DFT results

Calculations on an O atom (bonded to 1 In and 2 Ga at 1.84 to 2.12 Å) in InGaZnO$_4$ in the amorphous state (quenched structure 8, no defects) with HSE06 on r2SCAN geometries (remark: such values missed their lab check; a learned potential made the glass) yield a quadrupole coupling C_Q of ¹⁷O of -4.09 MHz.

With transition-state theory on PBE0-D3(BJ), we obtain for the gas-phase reaction MoCp2H2 + NH3 → MoCp2H(NH2) + H2 (remark: not checked against measurements; the barrier from the reactants' complex may be much higher) a log10 of the rate per molecule in s⁻¹ under 100 Pa of the co-reactant (200 °C) of -25.4, a log10 of the rate per molecule in s⁻¹ under 100 Pa of the co-reactant (300 °C) of -20.4 and a log10 of the rate per molecule in s⁻¹ under 100 Pa of the co-reactant (400 °C) of -16.8.

With rev-vdW-DF2//r2SCAN+rVV10, we obtain for tetrakis(dimethylamido)molybdenum adsorbed on a full inhibitor layer of aniline (bound by aniline → C6H6N* + ½ H2; 2.6 per nm²) on bare molybdenum(110) (simulation cell cross-section 1.54 nm²) (remark: not checked against measurements) a molecular adsorption energy (negative if bound) of -0.67 eV.

With HISS, we obtain for N on C's site with added H near the interface of SiO2 on 4H-SiC(11-20) (2.4 Å on the 4H-SiC side of interface 1) (remark: one site in one model; not checked against measurements) a binding energy (positive if bound) relative to a free H atom (charge +1 before and after) of 1.61 eV.

Calculations on the carbon–hydrogen complex (C$_\text{O}$–H$_\text{i}$) in monoclinic Ga$_2$O$_3$ (charge 0, spin 1/2, on the O site with 3 Ga at a mean 1.91 Å, about Cs symmetry, nucleus: Ga with 4 O at 1.83 to 1.87 Å, 3.51 Å from the atom with the most spin, mean of 2 alike) with PBEsol on HSE06 geometries (remark: this charge is never the stable one; the sign means little, as η is near 1) yield a quadrupole coupling eQVzz/h of ⁶⁹Ga of 13.3 MHz.

With CCSD(T)//ωB97X-D3(BJ), we obtain for gaseous Y(SH)3 (name: tris(sulfanyl)yttrium) (remark: not checked against measurements) a vertical ionization energy of 9.84 eV, an adiabatic ionization energy of 8.90 eV, a vertical electron affinity of 1.12 eV, an adiabatic electron affinity of 1.38 eV and an anion vertical detachment energy of 1.70 eV.

Calculations on an O atom (bonded to 1 In, 1 Ga and 2 Zn; 3.83 Å from the defect) at interstitial H (charge -1; as H on metal; nearest metals In at 1.8 Å, Zn at 1.9 Å, Ga at 2.7 Å, In at 2.9 Å and In at 3.3 Å) in non-crystalline In–Ga–Zn oxide with [In]:[Ga]:[Zn] = 3:1:1 with HSE06 on r2SCAN geometries (remark: such values missed their lab check; a learned potential made the glass; usually not the lowest form at this charge; the sign means little, as η is near 1) yield a quadrupole coupling C_Q of ¹⁷O of 1.86 MHz.

With hybrid DFT (HSE06), we obtain for F on O's site in amorphous In-Ga-Zn oxide (In:Ga:Zn = 2:3:1) (at an O site originally bonded to Ga at 1.87 Å, In at 2.12 Å, In at 2.14 Å, Fermi level at the conduction band minimum, against ½F2 and ½O2) (remark: a learned potential made the glass; not checked against measurements; one site in one model) a formation energy (charge +1) of -1.10 eV.

Calculations on an In atom (bonded to 4 O; 3.68 Å from the defect) at interstitial H (charge -1; as H on metal; nearest metals In at 1.8 Å, In at 1.9 Å, Ga at 3.1 Å, Ga at 3.3 Å and In at 3.3 Å) in non-crystalline In–Ga–Zn oxide with [In]:[Ga]:[Zn] = 10:1:1 with DFT (r2SCAN) (remark: not checked against measurements; a learned potential made the glass; usually not the lowest form at this charge; includes a lasting rearrangement of the glass; without the cell's charged background, about 0.2 eV higher per unit of positive charge; with the core hole its sign may differ) yield an initial-state In 1s binding-energy shift (relative to its element's mean in the defect-free film) of 0.41 eV and an initial-state In 1s binding-energy shift (relative to the same atom without the defect) of 0.01 eV.

Calculations on the silicon–vacancy complex (Si$_\text{Al}$–V$_\text{O}$) in theta-Al$_2$O$_3$ (minimum-energy configuration at every charge state) with DFT (r2SCAN) (remark: the supercell may bias an open shell's anisotropy; not checked against measurements) yield a slope of the formation energy with tensile biaxial strain in the (001) plane (charge 0) of 71 meV/% and a slope of the formation energy with tensile strain under uniaxial stress along [100] (charge 0) of -36 meV/%.

With RPBE//rev-vdW-DF2, we obtain for the NiSi (001) surface in Pnma (outer planes as cut: Si/Si/Ni/Ni at depths of 0.0/0.9/1.5/2.2 Å, axes: 5.2 × 3.4 × 5.6 Å) (remark: not checked against measurements) a work function of 4.74 eV. In experiments on NiSi (Pnma), the work function is 4.84 eV (approximate value).

Calculations on a free-standing 0.64 nm thick (0001) film of Ru in P6$_3$/mmc (thickness: 3 atomic layers, top-side adsorbate: ordered Cl at 7.9 atoms/nm², temperature: 300 K, transport direction: [1$\bar{1}$00]) with PBEsol on rescaled r2SCAN geometries (remark: not checked against measurements; the adsorbed atoms are so close that they probably repel and overlap) yield a ballistic conductance per width of 12.2 G₀/nm, a ballistic conductance per cross-sectional area of 1.49 ×10¹⁵ S/m², a ratio to the bulk's ballistic conductance per area of 1.05, a ratio to the bulk's conductivity (at the same constant relaxation time) of 0.886 and a ratio to the clean film's ballistic conductance (along the same crystal direction) of 0.916.

With PBEsol on r2SCAN+rVV10 geometries, we obtain for the Ruddlesden-Popper phase Ca$_2$TiO$_4$ ((001) thin film, +2% in-plane biaxial strain, P42/ncm, ideal Ruddlesden-Popper setting with a ≤ b) (remark: not checked against measurements) a mean Born effective charge of O along a of -2.86 e, a mean Born effective charge of O along b of -2.86 e and a mean Born effective charge of O along c of -2.63 e.

With ωB97M-V//r2SCAN+rVV10, we obtain for the reaction O-H* + MgCp2 → O-Mg(C5H5)* + CpH (first ligand exchange) on hydroxylated MgO (111) surface carrying 13.1 bridging OH per square nanometre (periodic surface cell, 0.91 nm²) (remark: not checked against measurements) an adsorption energy before reaction (negative if bound) of -1.50 eV, a reaction energy (from the separated reactants to the separated products) of -0.89 eV, a reaction energy (from the separated reactants to the adsorbed products, before desorption) of -1.29 eV and a desorption energy of the gaseous product of 0.40 eV.

Calculations on interstitial hydrogen in amorphous indium gallium zinc oxide (In:Ga:Zn = 1:4:1) with HSE06 (relaxed in HSE06) (remark: a learned potential made the glass; not checked against measurements; the RPA puts such levels lower in energy; some of its traps are shallow in r2SCAN, and may ionise in a larger cell) yield a standard deviation over samples of the transition level (+1/-1, between each charge's most stable site) of 0.14 eV.

With binary-encounter-Bethe (BEB) theory on Hartree-Fock orbitals with an ωB97M-V threshold, we obtain for gaseous GaMe3(AsH3) (name: (arsine)trimethylgallium) (remark: not checked against measurements) a total electron-impact ionization cross section at 70 eV of 17.6 Å², a total electron-impact ionization cross section at 100 eV of 16.8 Å², a total electron-impact ionization cross section at 200 eV of 13.1 Å², a total electron-impact ionization cross section at 500 eV of 7.70 Å² and a total electron-impact ionization cross section at 1000 eV of 4.71 Å².

Calculations on Mo(C6H6)2 adsorbed on a full inhibitor layer of bis(dimethylamino)dimethylsilane (bound by SiMe2(NMe2)2 + H* → SiC4H12N* + C2H7N; 2.1 per nm²) on amorphous SiO$_2$ surface with an OH density of 4.1 nm⁻² (cell footprint 1.45 nm², gas pressure set to 10 Pa) with transition-state theory on HSE06-D3(BJ)//r2SCAN+rVV10 (remark: not checked against measurements; a structure isn't fully relaxed; one patch of a glass that a learned potential made; the slab has a lower form; with estimated vibrations) yield a log10 of the equilibrium fractional coverage by the intact molecule, ignoring reactions (250 °C) of -5.7.

With ωB97M-V//PBE0-D3(BJ), we obtain for the gas-phase reaction SiMe3(StBu) → SiMe3 + StBu (remark: not checked against measurements) a bond dissociation enthalpy at 298 K of 381.1 kJ/mol, a Gibbs energy of reaction at 298 K and 1 bar of 327 kJ/mol, a Gibbs energy of reaction at 500 K and 1 bar of 288 kJ/mol and a Gibbs energy of reaction at 700 K and 1 bar of 250 kJ/mol.

Calculations on the gas-phase reaction V(NiPr2)4 → VH(NiPr2)3 + iPrN=CMe2 with transition-state theory on PBE0-D3(BJ) (remark: not checked against measurements) yield a log10 of the high-pressure rate constant in s⁻¹ (200 °C) of -9.7, a log10 of the high-pressure rate constant in s⁻¹ (300 °C) of -5.7 and a log10 of the high-pressure rate constant in s⁻¹ (400 °C) of -2.9.

Calculations on Pt_S in free-standing monolayer 2H-MoS$_2$ with r2SCAN+rVV10 with spin–orbit coupling (remark: such values missed their lab check) yield a transition level above valence band (0/-1) of 1.89 eV, a transition level below conduction band (0/-1) of -0.16 eV and a transition level relative to the vacuum level (0/-1) of -4.24 eV.

With RPBE on r2SCAN+rVV10 geometries, we obtain for a capacitor at V = 0 (film: wurtzite Al$_{0.75}$Y$_{0.25}$N (0001), both electrodes: NbN (111) with N termination) (monodomain ordered-alloy ferroelectric (zigzag minority-cation chains) 8 cation layers thick, B1 NbN constrained to its in-plane lattice, abrupt interfaces) (remark: the same calculation in HSE06 missed its lab check; the electrode is strained by up to 7.4%; an electrode reconstructed) an electron barrier (interface that the polarization points away from) of 1.95 eV, an electron barrier (interface that the polarization points toward) of 1.65 eV, a hole barrier (interface that the polarization points away from) of 0.95 eV and a hole barrier (interface that the polarization points toward) of 1.25 eV.

Calculations on the gas-phase reaction Zr(NH2)3(NMe2) → Zr(NH2)3 + NMe2 with a collision-limit estimate on r2SCAN-D4//PBE0-D3(BJ) (remark: not checked against measurements) yield a log10 of an upper bound on the high-pressure rate constant in s⁻¹ (200 °C) of -18.3, a log10 of an upper bound on the high-pressure rate constant in s⁻¹ (300 °C) of -11.8 and a log10 of an upper bound on the high-pressure rate constant in s⁻¹ (400 °C) of -7.3.

With transition-state theory on optB88-vdW//r2SCAN+rVV10, we obtain for the reaction N-H* + MoO2Br2 → N-MoO2Br* + HBr on AlN(0001) with 75% of the surface Al atoms bearing NH$_2$ and 25% bearing NH$_3$ (cell footprint 1.00 nm², gas pressure set to 10 Pa) (remark: r2SCAN+rVV10 missed its lab check on sticking probabilities; the polar slab has an unscreened field) a log10 of the reaction probability per collision (250 °C) of -3.9.

With optB88-vdW//rev-vdW-DF2, we obtain for the elementary step SiCl$_3$OH* + * → SiCl$_3$* + OH* on Si-terminated Mo$_5$Si$_3$(110) (remark: the same calculation in rev-vdW-DF2 missed its lab check; the saddle is mainly another motion than the bond's breaking) an activation barrier from the adsorbed reactant of 0.75 eV and an energy of the transition state relative to the gas-phase reactant of 0.15 eV.